Computed values

MgYRh (space group Pnma), (010) surface, 8.1 Å film by GGA-PBEsol → work function 3.42 eV
TaSnPtS6 (space group P1), Nb substituting for Ta, 1 in 4 by optB88-vdW (remark: doubtful: the cells may differ in a second way, such as a distortion that only some of them made, so their differences needn't come from the stated change) → density of states within about 0.4 eV of the Fermi level 0.255 states/eV per atom
(112̄0) MoGeO₂ surface (space group R3̄m), 8.4 Å film by HSE → density of states within about 0.2 eV of the Fermi level 0.163 states/eV per atom
(112̄0) RhMgRbCl₆ surface (space group P312), 9.4 Å film by r²SCAN+D3(BJ)-ATM+SOC (remark: doubtful: it includes the strain energy of another functional's geometry) → surface energy 0.44 J/m2
Ta2SnO6 (space group C2/c), Ga substituting for Sn, 1 in 4 by GGA-PBEsol → net spin moment of the cell 1 μB, largest spin moment on one atom 0.175 μB
Zn₄Mg₂S₅Te (space group P3), neutral zinc monovacancy (V(Zn)) (next to 3 S and 1 Te), 36-atom cell by N12 → net spin moment of the cell 1.911 μB, largest spin moment on one atom 0.297 μB
AgMg₂Sr (space group Cmcm) by HSE → theoretical band gap 0.00 eV
(010) Pt₃FeV₂ surface (space group Cmmm), 22.6 Å film by GGA-PBEsol (remark: not the ground state; doubtful) → work function 4.92 eV